First-principles data

Crystal  Space group  System  Functional  Remark  Result
clean (110) surface of InAs  -  etch step (*As)2(*AsF)InF → the surface without it + InF(g) (InF leaving; once the site has reacted with 1 F2), cell area 1.57 nm²  r2SCAN+rVV10  not checked against measurements  ΔE_rxn including desorption of the products 2.42 eV; desorption energy (E_des) of the gas-phase product 1.64 eV
bare Si0.5Ge0.5(100), with buckled dimers (p(2×2))  -  C atom (bonded to 3 H and C) of intact adsorbed EtOH, coverage 0.82 per nm²  r2SCAN+rVV10  one random arrangement of the alloy  r(C-H) 1.09 angstrom; bond length d(C-C) 1.50 angstrom; perpendicular height above the outermost heavy atom of the adsorbate-free substrate 2.6 angstrom
WSi2  I4/mmm  dissolved Bi, rich limits set by the pure elements or spontaneous vacancies, ignoring other compounds  PBEsol on r2SCAN geometries  the same calculation in r2SCAN missed its lab check; may not be converged with the cell's size; this route is in doubt  activation energy for Si-vacancy-mediated diffusion at equilibrium under W-rich conditions, referenced to the most stable site 1.54 eV; activation energy for Si-vacancy-mediated diffusion at equilibrium under Si-rich conditions, referenced to the most stable site 2.21 eV
cyclo[C(CH2CH3)CH2CH2CH2CH2]* → cyclo[C(CH2CH3)CH2CH2CH2CH]* + H* on Co/Si-terminated CoSi2(110)  -  -  harmonic transition-state theory on r2SCAN+rVV10//rev-vdW-DF2  the same calculation in rev-vdW-DF2 missed its lab check on barriers  decadic logarithm of the forward rate coefficient in s⁻¹ at 200 °C 8.0; decadic logarithm of the forward rate coefficient in s⁻¹ at 300 °C 8.9; decadic logarithm of the forward rate coefficient in s⁻¹ at 400 °C 9.6; log10(k_rev/s⁻¹) at 300 °C, per site at unit coverages 5.6
gas-phase dissociative electron attachment e⁻ + Sb(SMe)3 → Sb(SMe)2 + SMe⁻  -  -  r2SCAN-D4//ωB97X-D3(BJ)  not checked against measurements  reaction threshold energy from thermochemistry at 0 K 0.65 eV
an As dangling bond (backed by one Al, one Ga and one In) near the interface of Al2O3 on As-terminated In0.5Ga0.5As(001)  -  1.0 Å into the In0.5Ga0.5As from interface 2, the lower As-terminated (001) face of In0.5Ga0.5As against Al2O3, total charge 0, reaction: As• + H2S → As-SH + H  r2SCAN+rVV10  one path at one site in one model; the released atom ends up bonded, not free; an end point may not be fully relaxed; more than one step, with one saddle converged; the path dips below its end; HSE06 and r2SCAN have different tops; not checked against measurements  reverse barrier 0.48 eV
interstitial-type O defect near the boundary of non-crystalline HfO2 on non-crystalline InGa3Zn2O8  -  6.3 Å into the amorphous InGa3Zn2O8 from interface 1, bonded to 1 Ga + 1 O at charge +1, bonded to 1 Ga + 1 In + 2 Zn at charge -2, Fermi level at the VBM of amorphous InGa3Zn2O8, against O2 molecules  r2SCAN  one site in one model; not converged with the cell's size; not checked against measurements  ΔH_f (q = -2) 2.81 eV
rhombohedral Sb2Te3  R-3m  aluminum in an interstitial position (Al_i)  DD-RSH-CAM  this charge state isn't settled  shortest Al–Te bond length, q = +3 2.58 angstrom
Ru(CH2CHCHCH2)(PhEt) adsorbed on Ru(0001) precovered with 7.5 O per nm²  -  1.59 nm² cell, PhEt: ethylbenzene  optB88-vdW//rev-vdW-DF2  the same calculation in rev-vdW-DF2 missed its lab check on clean surfaces; an adsorbate's ring lies on the surface, and has nearly left its metal; an adsorbed state may be short-lived  E_ads (negative if bound) -2.41 eV
Si vacancy near the nitrided SiO2/4H-SiC interfaces on both polar faces  -  3.8 Å into the 4H-SiC from interface 2, the C face, (000-1), of 4H-SiC against nitrided SiO2, at a site bonded to 4 C  HISS  one site in one model; the defect moves or rebonds away from this site; its rebonding leaves an atom further out short of a bond; the same calculation in HSE06 missed its lab check  thermodynamic transition level ε(+2/+1) relative to the 4H-SiC valence band maximum 1.37 eV; thermodynamic transition level ε(+1/-1) relative to the 4H-SiC valence band maximum 2.22 eV
amorphous In-Ga-Zn oxide (In:Ga:Zn = 2:1:3)  -  O atom (bonded to 1 In and 3 Zn; 3.45 Å from the defect) at interstitial H (charge +1; as a hydroxyl; nearest metals Ga at 2.4 Å, In at 2.5 Å, Zn at 2.6 Å, Zn at 2.7 Å and In at 3.2 Å)  HSE06 on r2SCAN geometries  such values missed their lab check; a learned potential made the glass; includes a lasting rearrangement of the glass  oxygen-17 quadrupolar coupling C_Q 3.04 MHz
polar o-Hf0.5Zr0.5O2 co-doped on the cation sublattice with Mg (6.25%) and W (6.25%)  -  cell and ions relaxed to zero stress, single Hf14Zr14Mg2W2O64 SQS cell  HSE06  not checked against measurements  bulk modulus (Voigt–Reuss–Hill average) 182 GPa; shear modulus (Voigt–Reuss–Hill average) 101 GPa
TaC  Fm-3m  sulfur in an interstitial position (S_i), ground-state configuration, S kicks out C and occupies its site, 1 C + 6 Ta neighbours, host C off lattice sites, S supplied by H2S with H2 evolved  r2SCAN+rVV10 on rescaled r2SCAN geometries  not checked against measurements; the small cell strains the interstitial, raising its energy  solution energy without ZPE correction 7.06 eV; ZPE-corrected solution energy (ZPE from r2SCAN) 7.00 eV
one tin atom incorporated on the titanium sublattice of Ti5Si3 at 1.1 Å below the Si/Ti-terminated (0001) face  -  -  r2SCAN+rVV10 on rescaled rev-vdW-DF2 geometries  the same calculation in rev-vdW-DF2 missed its lab check on pure metals; the slab may have a lower magnetic state; metastable, as a structure with a displaced host atom lies over 1 eV lower  substitution energy referenced to solid α-Sn and solid Ti 2.33 eV; ΔE_seg (this site minus the equivalent site at 3.8 Å depth) -0.56 eV
gas-phase protolysis Pt(MeCp)(CH3)2F + HF → Pt(MeCp)(CH3)F2 + CH4  -  -  ωB97X-D3(BJ)  -  internuclear separation of the reacting Pt–C bond in the first reactant 2.04 angstrom; Mayer bond order (MBO) of the reactive Pt–C bond in the first reactant 0.91; Hirshfeld charge q_Pt in reactant 1 0.53 e; d(H–F) of the reacting bond in the second reactant 0.93 angstrom; MBO(H–F) for the reacting bond in the second reactant 0.97
reaction NiCp(NO)* → Ni(NO)* + (Cp)* on Ni/Si-terminated NiSi(111) precovered with 5.2 Cl per nm²  -  A = 1.16 nm²  optB88-vdW//rev-vdW-DF2  the same calculation in rev-vdW-DF2 missed its lab check on clean surfaces' barriers; the saddle has no imaginary mode on a rigid slab; the surface itself rearranges; the layer rearranges into a higher form than its reference, and a lower one may exist; the search may have missed a lower arrangement of the layer; a lower path may have been missed; DFT didn't follow the whole path  E_TS − E(gas-phase reactant) 0.09 eV
rhombohedral perovskite LaAlO3  -  lithium incorporated on the lanthanum sublattice (Li_La)  DD-RSH-CAM  a further charge may be stable  q_max (stable charge states) 0.00 e; minimum stable charge state -2 e
short-circuited TiN(111)/Al0.67Sc0.33N(0001)/TiN(111) capacitor with a wurtzite film and Ti-terminated electrodes  -  8 cation planes thick, ordered alloy with zigzag chains of the rarer cation, rock-salt TiN strained to fit the film, single domain, with Mg in place of all the outermost cations at its top interface, polarized away from the top interface  r2SCAN+rVV10  the same calculation in HSE06 missed its lab check; the electrode is strained by up to 5.6%  conduction-band offset from the electrode Fermi level (P away from the interface) 1.62 eV; electron barrier height for polarization directed toward the interface 1.75 eV; p-type SBH (polarization away from the interface) 1.71 eV; E_F − E_V at the interface that the polarisation points towards 1.58 eV
HfSiO4  I41/amd  N on O's site next to N on O's site, charge +1, spin 1/2, about C1 symmetry, nucleus: Si with 3 O at 1.62 Å and 1 N at 1.76 Å, 2.56 Å from the atom with the most spin  PBEsol on HSE06 geometries  a lower, rearranged state exists  net unpaired spin inside the atomic Voronoi polyhedron 0.025 electrons
a-In–Ga–Zn–O with cation ratio In:Ga:Zn = 1:4:1  -  O atom (bonded to 3 Ga; 2.81 Å from the defect) at an O vacancy (charge +2; the missing O was bonded to 2 Ga and 1 Zn; nearest metals Ga at 2.3 Å, Zn at 2.4 Å, Ga at 2.6 Å, Ga at 3.5 Å and Ga at 3.6 Å)  r2SCAN  such values missed their lab check; a learned potential made the glass  oxygen-17 quadrupolar coupling C_Q 4.99 MHz; asymmetry η_Q of the quadrupole coupling tensor 0.68
Mo  Im-3m  ordered alloy with Rh on 1 of 16 Mo sites, charge-neutral Mo15Rh cell with Pm-3m symmetry  RPBE  -  mean lattice parameter ⟨a⟩ (host-cell basis) 3.171 angstrom
Hf(CpH)Cl adsorbed on Hf/N-terminated HfN(100)  -  -  rev-vdW-DF2  -  Hf–Cl bond length in the adsorbate 2.50 angstrom
interstitial-type H defect near the boundary of non-crystalline La2O3 on non-crystalline SiO2  -  amorphous La2O3 layer, 4.0 Å away from interface 1, bonded to 1 oxygen when the charge is +2 and to 2 lanthanum when it is -1, Fermi level at the top of the valence band of amorphous La2O3, with respect to H2 molecules  r2SCAN  one site in one model; not converged with the cell's size; its depth differs with its charge; not checked against measurements  ΔH_f (q = +2) -2.83 eV
baddeleyite-type HfO2  -  scandium–titanium complex (Sc_Hf–Ti_Hf), net charge -1 e  r2SCAN  such values missed their lab check  O 1s XPS binding energy shift from the pristine host (initial-state approximation, one atom 0.6 Å away from the defect center) 0.13 eV; O 1s XPS binding energy shift from the pristine host (initial-state approximation, one atom 2.3 Å away from the defect center) 0.01 eV; initial-state ΔE_B(O 1s), defective minus perfect crystal, for a single atom 2.4 Å from the defect centre (lower signed value of 2 site types there) -0.40 eV; initial-state O 1s core-level binding energy shift relative to the pristine crystal for an atom 2.4 Å from the defect center (higher value of 2 inequivalent site types at that distance) 0.06 eV; O 1s XPS binding energy shift from the pristine host (initial-state approximation, one atom 2.8 Å away from the defect center) -0.46 eV; O 1s ΔBE (initial state, defective minus perfect crystal, 2-atom average at 2.9 Å from the defect center) -0.35 eV
bixbyite In2O3  -  aluminum–molybdenum complex (Al_In–Mo_In), charge +1, spin 1, on the In site with 6 O at a mean 2.18 Å and the In site with 6 O at a mean 2.19 Å, about C1 symmetry, nucleus: Al with 6 O at 1.94 to 2.15 Å, part of the defect, 3.3 Å from the atom with the most spin  HSE06  the isotropic part lacks core polarization  aluminum-27 A-tensor principal value closest to zero 10.9 MHz; ²⁷Al principal hyperfine constant A_ii (middle in magnitude) 11.0 MHz; principal ²⁷Al hyperfine coupling of largest magnitude 13.4 MHz
reaction Ti(N(CH3)2)Cl2* → TiCl2* + N(CH3)2* on Si-terminated C49-TiSi2(021) (axes a < c < b)  -  -  r2SCAN+rVV10//rev-vdW-DF2  this method puts whole depositions too far uphill  reaction energy for separately adsorbed reactants and products -0.47 eV
Si0.5Ge0.5(001)/SiO2 interface with Si0.5Ge0.5 pseudomorphically strained to Si  -  Si dangling bond (backed by two Si and one Ge, a model of the Pb1 centre) with added H near the interface, at a depth of 1.0 Å in the Si0.5Ge0.5 from interface 1  HISS  one site in one model; a lower structure may be missing; the same calculation in HSE06 missed its lab check  defect passivation energy with a reservoir of H2 molecules and a mid-gap Fermi level in Si0.5Ge0.5 (negative for an exothermic reaction) -1.13 eV
a shorted capacitor of polar (Pca21) HfO2 (001) between Ti-ended TiN(111) electrodes  -  8 cation planes thick, rock-salt TiN strained to fit the film, abrupt single-domain model, polarization counted from cubic fluorite, with 1/2 O removed and 1/2 F added for each outermost cation at its top interface, polarized away from the top interface  r2SCAN+rVV10  not checked against measurements  ΔΦ_Bn (top interface, vs. stoichiometric interface) 0.19 eV
polar orthorhombic (Pca21) ZrO2 with C on 1.56% of the anion sites and compensating vacancies on 1.56% of the O sites  -  stress-free, Zr32CO62 cell, uniform polarization reversal with oxygen crossing the cation planes, through Pbcm  LDA  the same calculation in r2SCAN+rVV10 missed its lab check; real films switch at far lower fields  intrinsic switching field from the maximum slope of the energy path, forward 16.1 MV/cm; homogeneous-switching coercive field from the path's steepest slope, backward 16.1 MV/cm
alpha-Al2O3  R-3c  Y on Al's site next to interstitial O, in its lowest form at each charge  r2SCAN  not checked against measurements  relaxation volume in charge state 0 23.2 Å3; strain derivative of the formation energy in charge state 0 under tensile biaxial strain in the (001) plane -695 meV/%; dE_f/dε for uniaxial stress ∥ [100] (ε > 0 in tension, q = 0, min. over orientations) -370 meV/%; strain derivative of the defect formation energy for uniaxial stress along [100] (tensile strain positive), charge state 0, maximum over defect orientations -151 meV/%
a-InZnO (In:Zn = 5:1)  -  O atom (bonded to 4 In; 3.53 Å from the defect) at an O vacancy (charge +2; the missing O was bonded to 3 In; nearest metals In at 2.5 Å, In at 2.6 Å, In at 2.6 Å, In at 3.4 Å and In at 3.4 Å)  HSE06 on r2SCAN geometries  such values missed their lab check; a learned potential made the glass; the sign means little, as η is near 1  oxygen-17 quadrupolar coupling C_Q 2.64 MHz
the second transition state in the aqueous cleavage of the Si-O bond of Si(OH)3-OC(O)CH3 (a cluster model of deposited SiO2) by H3PO4  -  3 further explicit waters, etchant at 1 mol/L, associative path; at this point: Si-O breaks and 2 H transfers  B3LYP-D4/C-PCM  -  distance between the central Si and the leaving O 1.907 angstrom; imag. freq. (abs. value) 698 cm^-1